Computed values

Calculations on neutral V_Cd in CdGa2O6Si (P-3m1, trigonal) (40 atoms per supercell) with PBEsol yield a cell spin magnetic moment of 2 μ_B and a maximum site-projected spin moment of 0.238 μ_B. Calculations on Ge_Bi (8-fold site) in Bi3BrO4 (P4/mmm, tetragonal) (1 out of 12) with GW (G0W0 from HSE06) (remark: doubtful) yield a calculated widest band gap in the vicinity of the Fermi level of 1.370 eV. With EV93, we obtain for Cl_S (site 2 of 5) in Cd3Pb4S5Te2 (Cm, monoclinic) (10% Cl-doped) a calculated widest band gap in the vicinity of the Fermi level of 0.921 eV and a calculated HOMO-LUMO energy gap ΔEHL of 0.000 eV. With MS0, we obtain for the (010) Ag2CdS3SeSi surface (Cm, monoclinic) (d_slab = 15.7 Å) an EA of 4.4 eV. Calculations on FeInGaSe4 (I-4) with r2SCAN yield a maximum site-projected spin moment of 3.364 μ_B. Calculations on a (001) film of Ge2NbSc2Ta (thickness ≈ 15 Å, Zr substituted for the outermost Sc) with optB86b-vdW yield a density of states within about 0.2 eV of the Fermi energy of 1.101 states/eV per atom. Calculations on the (001) CeRuSn surface (C2/m, monoclinic) (d_slab = 14.4 Å) with PET-OMat-S (machine-learned potential) yield a γ_surf of 1.0 J/m2. Calculations on a sheet of KSnFI2 (P21/m) (1 layer) with r2SCAN+rVV10 yield a me* of 0.39 mₑ. With LDA, we obtain for F_O (4-fold site) in AgIrNi2O6 (R3, rhombohedral) (1 out of 24) (remark: doubtful: it includes the strain energy of another functional's geometry) a substitution energy of -0.5 eV. Calculations on neutral V_Ta (site 1 of 3) in Al2C4Ta3Zr3 (P3m1, trigonal) (36 atoms per supercell) with MS1 yield a density of states within about 0.4 eV of the Fermi energy of 0.247 states/eV per atom. With OFR2, we obtain for a neutral Pt-on-Al antisite in PtPd2Al (Fmmm) (32-atom cell, from the pure elements) (remark: doubtful: it includes the strain energy of another functional's geometry) a defect formation energy of 3.1 eV. With HISS, we obtain for the (100) MgPd4Pt surface (Cmmm, orthorhombic) (d_slab = 3.9 Å) a calculated energy band gap of 0.0 eV. Calculations on glaserite-type ErK3O8V2 (P-3m1, trigonal) with r2SCAN (remark: doubtful) yield a calculated widest band gap in the vicinity of the Fermi level of 3.329 eV. Calculations on AuSiSr (P-6m2, hexagonal) with r2SCAN+SOC (remark: doubtful) yield a density of states within about 0.4 eV of the Fermi energy of 0.480 states/eV per atom. With PBEsol+DMFT, we obtain for Al2O5V (Cmcm, orthorhombic) a long-time d-shell moment in the paramagnet (maximum over sites) of 0.988 μ_B and a highest instantaneous on-site magnetic moment of the d electrons of 1.541 μ_B. With PBEsol, we obtain for a (100) film of Ta4W (t_film ≈ 7 Å, surface ∥ parent {210}_cubic) a density of states within about 0.2 eV of the Fermi energy of 0.969 states/eV per atom.